DFT results

Q: What does RPBE//rev-vdW-DF2 give for the reaction Ru(cymene)(chd)* + O* → Ru(cyclo[CH2CHCHCHCHCH])(cymene)* + OH* on Ru(10-15) (chd: 1,3-cyclohexadiene, cymene: p-cymene) (remark: this method puts whole depositions too far uphill)?
A: The reaction energy (each species adsorbed separately) is -0.22 eV.

Task: estimate the rev-vdW-DF2//r²SCAN+rVV10 result for the reaction Co(C5H5)(CO)* → Co(C5H5)* + CO* (further dissociation; following CoCp(CO)2 → Co(C5H5)(CO)* + CO*; the grafted Co is bonded to three Mo of the surface) on Mo(110) surface, no adsorbates or surface termination groups (slab model with a 1.12 nm² lateral cell) (remark: not checked against measurements; its electronic state is in doubt).
Answer: reaction energy 0.22 eV and reaction energy (to the product, at the best site found) 0.18 eV